formula & space group & case & method & remark & result \\
\hline
CuSbSn & No. 166 & - & PET-OMat-S (machine-learned potential) & doubtful: it relaxed to a cell whose proportions differ from the given one's by over 8% & energy of formation 0.06 eV per atom \\
ordered Sc$_{2}$Se$_{1.5}$Te$_{1.5}$ & No. 166 & (0001) plane strained biaxially by +0.75% & rev-vdW-DF2 & - & volume 26.9 Å³ per atom \\